First-principles data

DyNi2Si2 (I4/mmm); PBEsol (remark: doubtful); electronic density of states near the Fermi level (within about 0.2 eV) 1.509 states/eV per atom; spin polarization around the Fermi energy -60.37 %